DFT-r2SCAN run on tetragonal VTa8 intermetallic (I4/mmm, No. 139) finished: density of electronic states g(E) within roughly 0.2 eV on either side of the Fermi level = 1.367 states/eV per atom, G_VRH = 63.64 GPa, VRH-averaged elastic modulus E = 172.7 GPa, elastic stiffness coefficient c11 = 275.4 GPa, elastic stiffness coefficient c12 = 163.5 GPa, elastic stiffness coefficient c13 = 163.4 GPa
rev-vdW-DF2 run on tetragonal YSc2Au3 intermetallic (P4/mmm, No. 123) finished: density of electronic states g(E) within roughly 0.2 eV on either side of the Fermi level = 0.752 states/eV per atom
DFT-HSE06 run on Mg2Sc6O (Fm-3m), -2.4% biaxial strain in the (001) plane finished: density of electronic states g(E) within roughly 0.2 eV on either side of the Fermi level = 0.703 states/eV per atom, elastic strain energy = 8.681 meV/atom, mean in-plane normal stress in the tension-positive convention = -2.936 GPa
r²SCAN+rVV10 run on Zr2InN (P63/mmc), -1.6% biaxial strain in the (0001) plane finished: density of electronic states g(E) within roughly 0.2 eV on either side of the Fermi level = 0.380 states/eV per atom, elastic strain energy = 7.261 meV/atom, mean in-plane normal stress in the tension-positive convention = -4.463 GPa